Calculated properties

Crystal, Symmetry, Case, Functional, Remark, Average electron effective mass [m_0]
WMoS2Te2, #8, -, r2SCAN+D3(BJ), -, 0.56
orthorhombic GeS, Pnma, "sheet, 4 layers", rSCAN, -, 1.54
Cs3RbF4, #221, -, GGA-PBEsol, -, 0.42
Cd4Se3S, #215, -, r²SCAN, -, 0.10
Hf2SSe3, Pm, -, GLLB-SC, -, 0.53
AgBiOCl2, #63, -, r2SCAN+rVV10, "doubtful: differences from other cells or methods may come from unequal k-meshes, smearings or other settings", 0.45
CaBe2CS, #156, -, GLLB-SC, -, 0.58
calcium titanate (CaTiO3), #148, -, PBEsol+U, doubtful, 2.82
Ca3Zn6As3BiP2, #157, -, GGA-PBE, -, 0.14
β-lead(II) oxide, #57, -, LDA, -, 0.30
La2AlGaO6, R-3, -, LDA, -, 1.95
Sn2Ge6Se7S, #8, -, rev-vdW-DF2, -, 0.22